Crystal & Case & Theory & O-H bond distance (most positive H) [angstrom] & Zero-point energy correction [kJ/mol] & CN_Au \\
\hline
[AuBr$_2$(H$_2$O)$_2$]⁺ cation in water & square planar, singlet & B3LYP-D4/C-PCM with no outer waters & 0.978 & 139.5 & 4 \\